First-principles data

At the PBEsol on HSE06 geometries level, Ni on Hf's site in monoclinic HfO2 in P21/c (charge 0, spin 1, about C1 symmetry, nucleus: O with 1 Ni at 1.86 Å and 2 Hf at 2.05 to 2.12 Å, 1.86 Å from the atom with the most spin) (remark: the ground state is unsure; not a gapped ground state in this method) shows an isotropic ¹⁷O hyperfine coupling a of -5.43 MHz, an axial ¹⁷O hyperfine coupling b (A∥ = a + 2b) of -1.13 MHz, a quadrupole coupling eQVzz/h of ¹⁷O of -6.15 MHz and a net spin on the atom (in its Voronoi cell) of 0.010 electrons.
At the PBEsol on HSE06 geometries level, the Cu–B complex (Cu_i–B_Si) in alpha-quartz SiO2 in P3221 (charge +1, spin 1/2, about C1 symmetry, nucleus: O with 1 B at 1.54 Å, 1 Si at 1.66 Å and 1 Cu at 2.00 Å, 2.0 Å from the atom with the most spin) shows an isotropic ¹⁷O hyperfine coupling a of -48.8 MHz, an axial ¹⁷O hyperfine coupling b (A∥ = a + 2b) of -16.9 MHz, a quadrupole coupling eQVzz/h of ¹⁷O of 6.71 MHz and a net spin on the atom (in its Voronoi cell) of 0.099 electrons.
At the HSE06 level, a vacancy of Al in alpha-Al2O3 in R-3c (charge -1, spin 1, about C1 symmetry, nucleus: O with 3 Al at 1.87 to 1.94 Å, with the most spin, mean of 2 alike) shows an isotropic ¹⁷O hyperfine coupling a of -26.1 MHz, an axial ¹⁷O hyperfine coupling b (A∥ = a + 2b) of -61.3 MHz, a quadrupole coupling eQVzz/h of ¹⁷O of -13.1 MHz, a field-gradient asymmetry η of 0.22, a net spin on the atom (in its Voronoi cell) of 0.789 electrons and a net s spin on the atom (in its PAW sphere) of 0.012 electrons.